thermal ALD of Mo on Mo(321) from Mo(C6H6)2, then NH3, doses: 10 Pa for 2 s then 100 Pa for 10 s, with 5 s purges by a mean-field microkinetic model on r2SCAN+rVV10//rev-vdW-DF2 (worse than guessing on published processes) (remark: this model missed its lab check; every site acts as a step edge in the model; the precursor already loosens a ligand as it lands; the model has no sink for the precursor's carbon, so any that stays limits growth; saturation is unsure, as dense layers rebuild the surface; no growth of Mo, with solid C favoured; that may be false, as this functional puts deposition too far uphill) → net Mo GPC at 300 °C 0.00 atoms/nm², net Mo GPC at 400 °C 0.00 atoms/nm²